Computed values

| Crystal | System | Theory | Bond length averaged over all bonds from a second-atomic-layer Se atom to the host lattice [Å] | d̄(Se–host), third layer, inter-row site [Å] | Mean Se–host bond length in the fourth atomic layer (between the dimer rows) [Å] | Mean Se–host bond length in the fourth atomic layer (under a dimer row) [Å] | Mean distance from selenium in the sixth atomic layer to its bonded host neighbours [Å] | Mean bond length of Se to its host neighbors in the ninth layer [Å] |
|---|---|---|---|---|---|---|---|---|
| Ge(001)-(2×1)-H surface | neutral Se atom on Ge's site, 1.28 nm² cell | r2SCAN+rVV10 | 2.61 | 2.63 | 2.63 | 2.58 | 2.61 | 2.61 |